Calculated properties

Al2Sc in Fd-3m, 0.2 at.% excess Al / RPBE + transition-state theory with r2SCAN vibrations (remark: the same calculation in r2SCAN missed its lab check on diffusion in compounds; a lower path may exist) / diffusion activation energy Q of Sc for net transport, not tracer diffusion, at 300 °C 1.74 eV / log₁₀ of the Sc diffusivity for net mass transport (not the tracer diffusivity) in cm²/s at 100 °C -27.3 / log₁₀ of the Sc diffusivity for net mass transport (not the tracer diffusivity) in cm²/s at 300 °C -19.1 / log₁₀ of the Sc diffusivity for net mass transport (not the tracer diffusivity) in cm²/s at 400 °C -16.8
ScSi in Cmcm, stoichiometric crystal / RPBE + transition-state theory with r2SCAN vibrations (remark: the same calculation in r2SCAN missed its lab check on diffusion in compounds; a lower path may exist) / Arrhenius activation energy of the c-axis mass-transport diffusion coefficient of Sc (not the tracer coefficient) at 300 °C 4.03 eV / log10 of the mass-transport (non-tracer) diffusion coefficient of Sc along the c axis in cm²/s at 100 °C -54.8 / log10 of the mass-transport (non-tracer) diffusion coefficient of Sc along the c axis in cm²/s at 300 °C -35.8 / log10 of the mass-transport (non-tracer) diffusion coefficient of Sc along the c axis in cm²/s at 400 °C -30.5
Al3Sc (scandium trialuminide) in Pm-3m, stoichiometric crystal / RPBE + transition-state theory with r2SCAN vibrations (remark: the same calculation in r2SCAN missed its lab check on diffusion in compounds; a lower path may exist) / diffusion activation energy Q of Sc for net transport, not tracer diffusion, at 300 °C 3.58 eV / log₁₀ of the Sc diffusivity for net mass transport (not the tracer diffusivity) in cm²/s at 100 °C -47.6 / log₁₀ of the Sc diffusivity for net mass transport (not the tracer diffusivity) in cm²/s at 300 °C -30.7 / log₁₀ of the Sc diffusivity for net mass transport (not the tracer diffusivity) in cm²/s at 400 °C -26.1